Calculated properties

Task: estimate the r2SCAN+rVV10 result for YSn<sub>4</sub>O(PO<sub>4</sub>)<sub>3</sub> (P6<sub>3</sub>).
Answer: magnetic moment per atom 0.0 Bohr magnetons per atom

Q: What does PBEsol give for YV<sub>3</sub>B<sub>2</sub> (P6/mmm)?
A: The magnetic moment per atom is 0.0 Bohr magnetons per atom.